- GaSbO$_4$ [F$\bar{4}$3m]: r²SCAN E$_{form}$ -1.4 eV per atom
- Au$_7$Sn [Fm$\bar{3}$m]: LAK electronic DOS in a window of about ±0.2 eV centered on the Fermi energy 0.292 states/eV per atom
- PdZnIn4 [P4/mmm]: PBEsol ρ$_{0λ}$ along c 11.25 10⁻¹⁶ Ω m²
- Ta4NbMoC3 [P3m1]: MACE-MPA-0 (machine-learned potential) bulk elastic modulus 271 GPa